DFT results

With AM05, we obtain for monoclinic intermetallic ZrTi2Nb6(010) [C2/m] (4.6 Å thin film) (remark: doubtful: it includes the strain energy of another functional's geometry) a specific surface energy of 2.16 J/m^2.
With PET-OMat-S (machine-learned potential), we obtain for Te-site Bi (BiTe) in hexagonal ordered GaTe0.5Se0.5 [P63mc] (+0.8% (0001) epitaxial strain, dopant fraction 1/8) (remark: doubtful: it includes the strain energy of another functional's geometry) a substitution energy E_sub of 1.40 eV.
With HSE06, we obtain for monoclinic strontium iridium germanide (SrIrGe2) [C2/c] a mean density of states in a window of roughly ±0.4 eV centred on EF of 0.376 states/eV per atom.
With r2SCAN, we obtain for a (100)-oriented surface of tetragonal barium iron phosphide (BaFeP) [P4/nmm] (11.4 Å thin film) a specific surface energy of 1.03 J/m^2.